First-principles data

Σ73 (11 5 0)[001] symmetric tilt grain boundary in bcc W by PBEsol + Landauer transport (remark: the same calculation in r2SCAN missed its lab check) → specific resistance (resistance × area) 1.22 fΩ m², electron reflection coefficient R (mean) 53.3 %, specific Landauer conductance (per unit area) 0.4380 ×10¹⁵ S/m²
CsCl-type RuAl(110)–B–CsCl-type RuAl(110) junction with 7.9 B atoms per nm², listed from the bottom up, close-packed rows parallel by r²SCAN + Landauer transport (remark: this method missed its lab check on sharp joins of pure metals; an idealized interface; it has moments that may be an artifact) → specific resistance (resistance × area) 1.28 fΩ m², electron reflection coefficient R (mean) 63.4 %, specific Landauer conductance (per unit area) 0.4966 ×10¹⁵ S/m²
Σ33 (225)[1-10] symmetric tilt grain boundary in fcc Rh by LAK + Landauer transport (remark: the same calculation in r2SCAN missed its lab check; a lower structure may exist) → specific resistance (resistance × area) 0.374 fΩ m², electron reflection coefficient R (mean) 47.0 %, specific Landauer conductance (per unit area) 1.254 ×10¹⁵ S/m²
the hcp Ru(10-10) / 6.9 N atoms per nm² / hcp Ru(10-10) junction, listed from the bottom up, close-packed rows parallel by LAK + Landauer transport (remark: the same calculation in r2SCAN missed its lab check on sharp joins of pure metals; an idealized interface) → specific resistance (resistance × area) 0.729 fΩ m², electron reflection coefficient R (mean) 50.8 %, specific Landauer conductance (per unit area) 0.6971 ×10¹⁵ S/m²
Σ3 (55-1)/(117)[1-10] asymmetric tilt grain boundary in fluorite NiSi2 by LAK + Landauer transport (remark: the same calculation in r2SCAN missed its lab check on pure metals' clean boundaries) → specific resistance (resistance × area) 4.19 fΩ m², mean electron reflection probability for incidence from the (55-1) grain 69.1 %, mean electron reflection probability for incidence from the (117) grain 67.5 %, specific Landauer conductance (per unit area) 0.1629 ×10¹⁵ S/m²
Σ43 (761)[-111] symmetric tilt grain boundary in fcc Cu by PBEsol + Landauer transport (remark: the same calculation in r2SCAN missed its lab check) → specific resistance (resistance × area) 0.0777 fΩ m², electron reflection coefficient R (mean) 8.33 %, specific Landauer conductance (per unit area) 1.072 ×10¹⁵ S/m²
fcc Cu(111) / Al2Mo-terminated R-3c Al5Mo(0001) junction, listed from the bottom up, matched at 4:1 surface cells, strained by up to 1.6%, each crystal's close-packed rows turned from the last one's by 28° by LAK + Landauer transport (remark: the same calculation in r2SCAN missed its lab check on sharp joins of pure metals; an idealized interface; may not be converged) → specific resistance (resistance × area) 7.54 fΩ m², average reflection probability R for electrons incident from the lower Cu side 90.4 %, averaged electron reflection probability from the overlying Al5Mo side 71.6 %, specific Landauer conductance (per unit area) 0.1073 ×10¹⁵ S/m²
the Σ83 (119)[1-10] symmetric tilt grain boundary in fcc Ag by PBEsol + Landauer transport (remark: the same calculation in r2SCAN missed its lab check; may include another fault beside the boundary; a lower structure may exist) → specific resistance (resistance × area) 0.104 fΩ m², electron reflection coefficient R (mean) 8.23 %, specific Landauer conductance (per unit area) 0.7893 ×10¹⁵ S/m²
the Σ3 (33-2)/(-1 -1 14)[1-10] asymmetric tilt grain boundary in bcc Mo by r²SCAN + Landauer transport (remark: this method missed its lab check; may not be converged) → specific resistance (resistance × area) 0.858 fΩ m², mean electron reflection probability for incidence from the (33-2) grain 50.5 %, mean electron reflection probability for incidence from the (-1 -1 14) grain 51.8 %, specific Landauer conductance (per unit area) 0.5962 ×10¹⁵ S/m²
Ir/Ir via interface, fcc (111) on both sides, with 3.5 B atoms/nm² at the interface, listed from the bottom up, close-packed rows parallel, the two leads aligned by r²SCAN + Landauer transport (remark: this method missed its lab check on sharp joins of pure metals; an idealized interface) → specific resistance (resistance × area) 0.144 fΩ m², electron reflection coefficient R (mean) 21.4 %, specific Landauer conductance (per unit area) 1.490 ×10¹⁵ S/m²
Ir(111)/ZrSi2(001) (fcc/C49) heterointerface, listed from the bottom up, matched at 17:4 surface cells, strained by up to 1.6%, each crystal's close-packed rows turned from the last one's by 11° by PBEsol+SOC + Landauer transport (remark: the same calculation in r2SCAN missed its lab check on sharp joins of pure metals; an idealized interface; may not be converged) → specific resistance (resistance × area) 3.50 fΩ m², average reflection probability R for electrons incident from the lower Ir side 89.1 %, averaged electron reflection probability from the overlying ZrSi2 side 48.0 %, specific Landauer conductance (per unit area) 0.1960 ×10¹⁵ S/m²
MnP-type PtSi(010)–rock-salt TaN(111)–MnP-type PtSi(010) trilayer with 7 atomic planes of Ta-terminated TaN, listed from the bottom up, matched at 1:4:1 surface cells, strained by up to 2.9%, each crystal's close-packed rows turned from the last one's by 15° then 15° by PBEsol + Landauer transport (remark: the same calculation in r2SCAN missed its lab check on sharp joins of pure metals; an idealized interface; a layer is distorted or partly rebuilt) → specific resistance (resistance × area) 3.34 fΩ m², electron reflection coefficient R (mean) 58.5 %, specific Landauer conductance (per unit area) 0.1755 ×10¹⁵ S/m²